formula, symmetry, system, method, remark, result
Ga2AsSb, P3m1, "neutral As interstitial, 36-atom cell", PBEsol, doubtful, net magnetic moment of the simulation cell (spin only) 0.239 μB; maximum site-projected spin moment 0.031 μB
α-BeCl2, Ibam, "neutral Be vacancy, 30-atom cell", LDA, -, net magnetic moment of the simulation cell (spin only) 2 μB; maximum site-projected spin moment 0.224 μB
trigonal ScGa3Al2N6, "P3m1, trigonal", "aluminum-site tin (Sn(Al)) (site 2 of 2), 25% Sn-doped", PW91, "doubtful: the moment doesn't fit the electron count, so bands are partly filled on this k-mesh", net magnetic moment of the simulation cell (spin only) 0.625 μB; maximum site-projected spin moment 0.074 μB
monoclinic Sc3Ga2N5, "C2/m, monoclinic", "neutral gallium monovacancy (V(Ga)), supercell of 30 atoms", PBEsol, doubtful, net magnetic moment of the simulation cell (spin only) 0.301 μB; maximum site-projected spin moment 0.045 μB
trigonal GeSi2, "P3m1, trigonal", "germanium-site aluminum (Al(Ge)) (site 2 of 2), 1/8 substitution", r2SCAN, doubtful, net magnetic moment of the simulation cell (spin only) 0.221 μB; maximum site-projected spin moment 0.014 μB
tetragonal ScAlN2, "P4/mmm, tetragonal", "neutral aluminum monovacancy (V(Al)), supercell of 32 atoms", r2SCAN, doubtful, net magnetic moment of the simulation cell (spin only) 1.061 μB
rhombohedral Ti2Si3C5, "R3m, rhombohedral", "silicon-site phosphorus (P(Si)) (site 2 of 3), 16.7% P-doped", LDA, doubtful, net magnetic moment of the simulation cell (spin only) 0.000 μB; maximum site-projected spin moment 0.000 μB
trigonal Cd3Hg2ZnTe6, "P3m1, trigonal", "mercury-site indium (In(Hg)) (site 2 of 2), 25% In-doped", PBE, doubtful, net magnetic moment of the simulation cell (spin only) 0.198 μB; maximum site-projected spin moment 0.049 μB
rhombohedral NiO, "R-3m, rhombohedral", "neutral nickel monovacancy (V(Ni)), supercell of 28 atoms", r2SCAN, -, net magnetic moment of the simulation cell (spin only) 0.000 μB; maximum site-projected spin moment 1.573 μB
metacinnabar (HgS), -, "neutral interstitial sulfur (S(i)), supercell of 32 atoms", PBEsol, doubtful, net magnetic moment of the simulation cell (spin only) 0.247 μB; maximum site-projected spin moment 0.048 μB
rhombohedral In2PAs, "R3m, rhombohedral", "indium-site silicon (Si(In)) (next to 4 As), 25% Si-doped", PBEsol, doubtful, net magnetic moment of the simulation cell (spin only) 0.089 μB; maximum site-projected spin moment 0.025 μB
monoclinic K6Si2O7, "P21/c, monoclinic", "neutral potassium monovacancy (V(K)) (site 1 of 3), supercell of 30 atoms", r²SCAN+D3(BJ), -, net magnetic moment of the simulation cell (spin only) 1 μB; maximum site-projected spin moment 0.093 μB
orthorhombic Si2N2O, "Cmc21, orthorhombic", "oxygen-site chlorine (Cl(O)), 1/6 substitution", PBEsol, -, net magnetic moment of the simulation cell (spin only) 0.999 μB; maximum site-projected spin moment 0.157 μB
rhombohedral LaBi2FeO6, "R3, rhombohedral", "bismuth-site magnesium (Mg(Bi)) (6-fold site), 1/8 substitution", PBEsol, -, net magnetic moment of the simulation cell (spin only) 19 μB; maximum site-projected spin moment 3.916 μB
open-framework Si (Si24), Cmcm, "neutral Si vacancy (site 2 of 3), 36-atom cell", LDA, "doubtful: the moment doesn't fit the electron count, so bands are partly filled on this k-mesh", net magnetic moment of the simulation cell (spin only) 0.764 μB; maximum site-projected spin moment 0.339 μB
rhombohedral ScInGaAlS6, "R3, rhombohedral", "gallium-site tin (Sn(Ga)), 1/4 substitution", PBE, doubtful, net magnetic moment of the simulation cell (spin only) 0.261 μB; maximum site-projected spin moment 0.050 μB
scheelite-type LuVO4, I41/a, "neutral V vacancy, 24-atom cell", AM05, -, net magnetic moment of the simulation cell (spin only) 5 μB; maximum site-projected spin moment 0.897 μB
monoclinic InAlO3, "Cm, monoclinic", "neutral indium monovacancy (V(In)) (4-fold site), supercell of 30 atoms", PBEsol, -, net magnetic moment of the simulation cell (spin only) 2.998 μB; maximum site-projected spin moment 0.637 μB
trigonal Y2Sc3AlN6, "P3m1, trigonal", "yttrium-site barium (Ba(Y)) (site 2 of 2), 25% Ba-doped", PBE, doubtful, net magnetic moment of the simulation cell (spin only) 0.000 μB; maximum site-projected spin moment 0.000 μB
MgAu2TiGe2, R3m, "Sb substituting for Ge (10-fold site), 1 in 8", mBJ, doubtful, net magnetic moment of the simulation cell (spin only) 0.134 μB; maximum site-projected spin moment 0.046 μB
Ca4Al6O13, I-43m, "neutral Ca vacancy, 46-atom cell", PBE, doubtful, net magnetic moment of the simulation cell (spin only) 0.478 μB; maximum site-projected spin moment 0.359 μB
cubic Na6S2O8FCl, "Fm-3m, cubic", "neutral interstitial sodium (Na(i)), supercell of 36 atoms", PBEsol, doubtful, net magnetic moment of the simulation cell (spin only) 0.222 μB; maximum site-projected spin moment 0.004 μB
monoclinic MgCd2Zn3O6, "Cm, monoclinic", "neutral cadmium monovacancy (V(Cd)) (site 1 of 2), supercell of 36 atoms", PBE, -, net magnetic moment of the simulation cell (spin only) 2 μB; maximum site-projected spin moment 0.300 μB
monoclinic Fe2TeSO8F2, "C2, monoclinic", "neutral oxygen monovacancy (V(O)) (site 3 of 4), supercell of 28 atoms", PBEsol, -, net magnetic moment of the simulation cell (spin only) 0.000 μB; maximum site-projected spin moment 3.679 μB
SrPbTi2O6, I4mm, "Ag substituting for Pb, 1 in 4", PBE, doubtful, net magnetic moment of the simulation cell (spin only) 0.416 μB; maximum site-projected spin moment 0.061 μB
rhombohedral KBe2BO3F2, "R32, rhombohedral", "oxygen-site hydrogen (H(O)), 1/12 substitution", TPSS, -, net magnetic moment of the simulation cell (spin only) 1 μB; maximum site-projected spin moment 0.210 μB
Mg2TiSiO6, R3, "neutral Ti vacancy, 40-atom cell", RPBE, -, net magnetic moment of the simulation cell (spin only) 4 μB; maximum site-projected spin moment 0.650 μB
tetragonal KHF2, -, "fluorine-site sulfur (S(F)), 1/16 substitution", r2SCAN, -, net magnetic moment of the simulation cell (spin only) 1 μB
In3As2Sb, I-4m2, "Si substituting for Sb, 1 in 5", PBE, doubtful, net magnetic moment of the simulation cell (spin only) 0.493 μB; maximum site-projected spin moment 0.042 μB
orthorhombic Sn3GeO8, "Immm, orthorhombic", "neutral tin monovacancy (V(Sn)) (site 1 of 2), supercell of 24 atoms", PBEsol, -, net magnetic moment of the simulation cell (spin only) 3.999 μB; maximum site-projected spin moment 0.378 μB
trigonal ZrTiS4, "P-3m1, trigonal", "sulfur-site phosphorus (P(S)) (next to 3 Zr), 1/16 substitution", r²SCAN0, doubtful, net magnetic moment of the simulation cell (spin only) 0.500 μB; maximum site-projected spin moment 0.136 μB
CdZn3Se3Te, Cm, "Sb substituting for Zn (site 1 of 3), 8.33% Sb", revPBE, doubtful, net magnetic moment of the simulation cell (spin only) 0.409 μB; maximum site-projected spin moment 0.104 μB